Computed values

1. fcc Cu Σ3(111)[1-10] symmetrical tilt grain boundary with Cr solute, Γ = 1/0.66 atoms/nm²: PBEsol (remark: the same calculation in r2SCAN missed its lab check) segregation energy from a substitutional site in bulk Cu (negative if bound) (most stable site) 0.03 eV
2. an interstitial O2 molecule in amorphous In-Ga-Zn oxide (In:Ga:Zn = 2:1:2): HSE06 (relaxed in HSE06) (remark: a learned potential made the glass; not checked against measurements, and a related check on crystals missed) standard deviation over sites beside voids of the transition level (0/-2) 0.25 eV, standard deviation over sites beside voids of the transition level (-1/-2) 0.39 eV
3. ZrN (space group Fm-3m), in compression along [111], other stresses relaxed: r2SCAN Young's modulus (at small strain) 327 GPa
4. a free-standing (100) film of 8 cation layers cut from tetragonal (P42/nmc) Hf0.5Zr0.5O2, indexed on a 3.6 × 3.6 × 5.2 Å cell, Hf and Zr in alternate planes, with 1 NH3 taken up on each face per 37 Å² cell: r2SCAN+rVV10 (remark: not checked against measurements) energy of the crystal that it was cut from relative to the bulk monoclinic (P21/c) phase 94.5 meV per cation
5. adsorbate-free Si0.5Ge0.5(100) with p(2×2) dimer buckling, one impact of a neutral 25 eV Ar atom, perpendicular impact, aimed 0.80 Å laterally from a surface Ge atom at the very top and 1.81 Å from a deeper Ge atom 1.5 Å beneath the top, 0 K slab: r2SCAN molecular dynamics (remark: one trajectory, not a mean) kinetic energy of the atoms that stay (at the run's end, after 538 fs) 4.85 eV, gain in potential energy (at the run's end, after 538 fs) 8.95 eV, energy carried off by the damping that stands for the surrounding solid (at the run's end, after 538 fs) 6.58 eV
6. Ga-site vacancy close to the interface of SiO2 on the polar Al0.25Ga0.75N faces, 5.8 Å into the Al0.25Ga0.75N from interface 1, the metal face, (0001), of Al0.25Ga0.75N against SiO2, site bonded to 4 N: HISS (remark: one site in one model; a metastable level in HSE06; the defect moves or rebonds away from this site; includes a wider rearrangement of the stack; not converged with the cell's size; an unsure charge correction; a broken-symmetry spin state; the same calculation in HSE06 missed its lab check) transition level above valence band of Al0.25Ga0.75N (+3/+1) 1.11 eV
7. monoclinic O2Zr (space group P21/c), germanium–niobium complex (Ge_Zr–Nb_Zr), charge +1, atom: O with 1 Ge at 1.93 Å, 1 Nb at 2.13 Å and 1 Zr at 2.20 Å, 1.9 Å from the defect: r2SCAN ΔSCF (remark: such values missed their lab check) core-level O 1s binding-energy shift (relative to the same site in the perfect crystal) 0.48 eV, core-level O 1s binding-energy shift (relative to the mean over O's sites in the perfect crystal) 0.26 eV, initial-state part of the O 1s shift (relative to the same site in the perfect crystal) 0.63 eV, final-state (screening) part of the O 1s shift (relative to the same site in the perfect crystal) -0.15 eV
8. O4SiZr (space group I41/amd), substitutional nitrogen on the oxygen site, total spin moment of 1 μB in the +2 charge state and 0 μB in the +1 charge state, with a metastable structure in the +1 charge state: r2SCAN (remark: one charge is never the lowest (negative U); the same atoms are lower as another defect; from an extrapolated curve; such barriers missed their lab check, and real ones can be far lower) classical capture barrier from the configuration-coordinate curves (hole capture at charge +1) 0.04 eV, Marcus capture barrier (hole capture at charge +1) 0.05 eV
9. TiF3(OH)(H2O)2⁻ (aq), octahedral, spin multiplicity 2: ωB97M-V/SMD//B3LYP-D4 with 12 explicit outer waters total intrinsic atomic orbital charge on the outer waters -0.15 e
10. Al2MgO4 spinel (space group Fd-3m), substitutional vanadium on the magnesium site: r2SCAN with HSE06 band edges (remark: such peaks were too low in GaN; this method missed its lab check on levels) emission peak if radiative (electron capture at charge +2) 3.43 eV
11. single W adatom on one layer of pseudomorphic Rh on Ir(111): transition-state theory on r2SCAN+rVV10 (remark: not checked against measurements; the program warned about an electronic state; the added element's arrangement is assumed) rate per path of hopping in the easiest direction (25 °C) 1000 s⁻¹, rate per path of hopping in the easiest direction (100 °C) 79000 s⁻¹, rate per path of hopping in the easiest direction (250 °C) 1.1e+07 s⁻¹, rate per path of hopping in the easiest direction (400 °C) 1.8e+08 s⁻¹
12. (2×1) Si(100) with one chlorine atom chemisorbed on each atom of the surface dimers, etch step (*Ge)(*Si)SiCl2 + Cl2(g) → (*Ge)SiCl3 + *SiCl (Cl2 breaking the Si-Si back bond; once the site has reacted with 1 Cl2; Ge in place of one of the site's Si neighbours), computational cell spanning 1.18 nm² in the surface plane: r2SCAN+rVV10 (remark: not checked against measurements; includes the strain of a crowded layer) reaction energy (from the separated reactants to the product) -2.43 eV, reaction energy (from the separated reactants to the product, at the best site found) -2.79 eV